Computed values

Ge-doped polar orthorhombic ZrO2 (Pca2₁) with Ge on 6.25% of cation sites, (001) film at -2% biaxial strain, one quasi-random Zr30Ge2O64 cell, lowest unconstrained path found for polarization reversal in 32 formula units by PBEsol (remark: not checked against measurements; the path passes a structure below both polar states) → ΔE_sw (switching barrier) 8.8 meV per formula unit
w-AlN with 25% B on the cation sublattice, ordered as complete columns parallel to c, stress-free, Al36B12N48 cell, uniform polarization reversal through the layered hexagonal structure by r2SCAN (remark: not checked against measurements) → ΔE_sw (switching barrier) 470.1 meV per formula unit, energy of the switched state relative to the initial state, with the dopant sites unchanged 0.0 meV per formula unit
HfO2:(Gd,F) in the polar Pca2₁ phase, 3.12% cation-site Gd and 1.56% anion-site F, stress-free, one quasi-random Hf31GdO63F cell, uniform polarization reversal through the tetragonal structure by PBEsol (remark: not checked against measurements) → ΔE_sw (switching barrier) 76.3 meV per formula unit, energy of the switched state relative to the initial state, with the dopant sites unchanged 2.5 meV per formula unit, spontaneous polarization P_s (half the switched charge along c) 52.4 μC cm⁻²
Y,Ce-codoped polar orthorhombic (Pca2_1) Hf0.5Zr0.5O2 with Y on 12.5% and Ce on 6.25% of the cation sites and compensating vacancies on 3.12% of the O sites, stress-free, one quasi-random Hf13Zr13Y4Ce2O62 cell, lowest unconstrained path found for polarization reversal in 32 formula units by r2SCAN+rVV10 (remark: not checked against measurements; the polar phase is strongly distorted; a more distorted form of the stress-free polar phase is lower) → ΔE_sw (switching barrier) 72.8 meV per formula unit
Pca2₁ ZrO2 with 3.12% Ba on cation sites, compensated by vacancies on 1.56% of O sites, stress-free, one quasi-random Zr31BaO63 cell, uniform polarization reversal with the polar and spacer layers swapping roles by HSE06 on r2SCAN+rVV10 geometries (remark: not checked against measurements) → ΔE_sw (switching barrier) 47.5 meV per formula unit
Pca2₁ Hf0.5Zr0.5O2 with 6.25% Sc on cation sites, compensated by vacancies on 1.56% of O sites, (001) film at -3% biaxial strain, one quasi-random Hf15Zr15Sc2O63 cell, lowest unconstrained path found for polarization reversal in 32 formula units by LDA (remark: not checked against measurements; the path passes a structure below both polar states) → ΔE_sw (switching barrier) 26.2 meV per formula unit
oxygen-doped wurtzite Al0.67Sc0.33N (12.5% of the anion sites) with 4.17% compensating cation vacancies, stress-free, one quasi-random Al30Sc16N42O6 cell, lowest unconstrained path found for polarization reversal in 48 formula units by HSE06 on r2SCAN+rVV10 geometries (remark: not checked against measurements) → ΔE_sw (switching barrier) 64.7 meV per formula unit
Pca2₁ ZrO2 with 6.25% Pb on cation sites, compensated by vacancies on 3.12% of O sites, stress-free, one quasi-random Zr30Pb2O62 cell, lowest unconstrained path found for polarization reversal in 32 formula units by PBEsol (remark: not checked against measurements) → ΔE_sw (switching barrier) 28.1 meV per formula unit
Ti-doped polar orthorhombic Hf0.5Zr0.5O2 (Pca2₁) with Ti on 6.25% of cation sites, (001) film at +1% biaxial strain, one quasi-random Hf15Zr15Ti2O64 cell, uniform polarization reversal with the polar and spacer layers swapping roles by LDA (remark: not checked against measurements) → ΔE_sw (switching barrier) 38.7 meV per formula unit, energy of the switched state relative to the initial state, with the dopant sites unchanged -0.1 meV per formula unit, spontaneous polarization P_s (half the switched charge along c) 53.5 μC cm⁻²
wurtzite Al0.83Sc0.17N with Lu on 4.17% of the cation sites, stress-free, one quasi-random Al38Sc8Lu2N48 cell, uniform polarization reversal through the layered hexagonal structure by LDA (remark: not checked against measurements) → ΔE_sw (switching barrier) 110.7 meV per formula unit, energy of the switched state relative to the initial state, with the dopant sites unchanged 1.0 meV per formula unit, spontaneous polarization P_s (half the switched charge along c) 121.1 μC cm⁻²
Pca2₁ HfO2 with 3.12% Sr on cation sites, compensated by vacancies on 1.56% of O sites, (001) film at -2% biaxial strain, one quasi-random Hf31SrO63 cell, uniform polarization reversal with oxygen crossing the cation planes, through Pbcm by HSE06 on r2SCAN+rVV10 geometries (remark: not checked against measurements) → ΔE_sw (switching barrier) 160.3 meV per formula unit
Gd,Ti-codoped polar orthorhombic (Pca2_1) HfO2 with Gd on 6.25% and Ti on 3.12% of the cation sites and compensating vacancies on 1.56% of the O sites, stress-free, one quasi-random Hf29Gd2TiO63 cell, lowest unconstrained path found for polarization reversal in 32 formula units by r2SCAN (remark: not checked against measurements) → ΔE_sw (switching barrier) 34.2 meV per formula unit
Pca2₁ ZrO2 with 6.25% Sc on cation sites, compensated by vacancies on 1.56% of O sites, stress-free, one quasi-random Zr30Sc2O63 cell, uniform polarization reversal with the polar and spacer layers swapping roles by LDA (remark: not checked against measurements) → ΔE_sw (switching barrier) 32.5 meV per formula unit, energy of the switched state relative to the initial state, with the dopant sites unchanged 14.7 meV per formula unit, spontaneous polarization P_s (half the switched charge along c) 51.6 μC cm⁻²
HfO2, polar orthorhombic phase (Pca21), (001) film at -1% biaxial strain, uniform polarization reversal through the tetragonal structure by PBEsol (remark: not checked against measurements) → ΔE_sw (switching barrier) 82.8 meV per formula unit, spontaneous polarization P_s (half the switched charge along c) 57.5 μC cm⁻²
polar orthorhombic (Pca21) HfO2 with Sn on 6.25% of the cation sites and uncompensated vacancies on 1.56% of the O sites, stress-free, one quasi-random Hf30Sn2O63 cell, lowest unconstrained path found for polarization reversal in 32 formula units by r2SCAN (remark: not checked against measurements; the path passes a structure below both polar states; the saddle is unconfirmed; a path that begins at a vacancy wasn't tried) → ΔE_sw (switching barrier) 70.2 meV per formula unit
polar o-phase (Pca21) Hf0.5Zr0.5O2 containing uncompensated O vacancies at a site concentration of 1.56%, (001) film at -2% biaxial strain, one quasi-random Hf16Zr16O63 cell, uniform polarization reversal with the polar and spacer layers swapping roles by r2SCAN+rVV10 (remark: not checked against measurements) → ΔE_sw (switching barrier) 63.1 meV per formula unit, energy of the switched state relative to the initial state, with the dopant sites unchanged 6.3 meV per formula unit, spontaneous polarization P_s (half the switched charge along c) 60.5 μC cm⁻²
Sc-substituted wurtzite AlN (41.7% cation-site substitution), (0001) film at -3% biaxial strain, one quasi-random Al28Sc20N48 cell, lowest unconstrained path found for polarization reversal in 48 formula units by r2SCAN+rVV10 (remark: not checked against measurements) → ΔE_sw (switching barrier) 67.9 meV per formula unit
polar o-Hf0.5Zr0.5O2 co-doped on the cation sublattice with In (12.5%) and Nb (12.5%), stress-free, one quasi-random Hf12Zr12In4Nb4O64 cell, lowest unconstrained path found for polarization reversal in 32 formula units by LDA (remark: not checked against measurements) → ΔE_sw (switching barrier) 40.6 meV per formula unit
Ce-doped polar orthorhombic ZrO2 (Pca2₁) with Ce on 6.25% of cation sites, (111) film at 0% biaxial strain, one quasi-random Zr30Ce2O64 cell, uniform polarization reversal through the tetragonal structure by r2SCAN (remark: not checked against measurements) → ΔE_sw (switching barrier) 33.1 meV per formula unit, energy of the switched state relative to the initial state, with the dopant sites unchanged 2.7 meV per formula unit, spontaneous polarization P_s (half the switched charge along c) 48.8 μC cm⁻²
wurtzite Al0.75Sc0.25N in which Ca replaces 6.25% of the cations and 2.08% of the N sites are left vacant for charge compensation, stress-free, one quasi-random Al33Sc12Ca3N47 cell, lowest unconstrained path found for polarization reversal in 48 formula units by r2SCAN (remark: not checked against measurements) → ΔE_sw (switching barrier) 62.4 meV per formula unit
polar orthorhombic (Pca21) ZrO2 with Y on 3.12% of the cation sites, Ga on 3.12% of the cation sites and compensating vacancies on 1.56% of the O sites, stress-free, one quasi-random Zr30YGaO63 cell, uniform polarization reversal with oxygen crossing the cation planes, through Pbcm by LDA (remark: not checked against measurements) → ΔE_sw (switching barrier) 118.3 meV per formula unit, energy of the switched state relative to the initial state, with the dopant sites unchanged 2.9 meV per formula unit, spontaneous polarization P_s (half the switched charge along c) 67.9 μC cm⁻²
Pca2₁ ZrO2 with 3.12% Mg on cation sites, compensated by vacancies on 1.56% of O sites, stress-free, one quasi-random Zr31MgO63 cell, lowest unconstrained path found for polarization reversal in 32 formula units by HSE06 on r2SCAN+rVV10 geometries (remark: not checked against measurements) → ΔE_sw (switching barrier) 28.8 meV per formula unit
Pca2₁ Hf0.5Zr0.5O2 with 3.12% Sr on cation sites, compensated by vacancies on 1.56% of O sites, stress-free, one quasi-random Zr16Hf15SrO63 cell, lowest unconstrained path found for polarization reversal in 32 formula units by HSE06 on r2SCAN+rVV10 geometries (remark: not checked against measurements) → ΔE_sw (switching barrier) 41.9 meV per formula unit
polar orthorhombic (Pca21) Hf0.5Zr0.5O2 with Lu on 3.12% of the cation sites and Ta on 3.12% of the cation sites, stress-free, one quasi-random Hf15Zr15LuTaO64 cell, uniform polarization reversal with oxygen crossing the cation planes, through Pbcm by r2SCAN+rVV10 (remark: not checked against measurements) → ΔE_sw (switching barrier) 148.7 meV per formula unit, energy of the switched state relative to the initial state, with the dopant sites unchanged 0.6 meV per formula unit, spontaneous polarization P_s (half the switched charge along c) 67.4 μC cm⁻²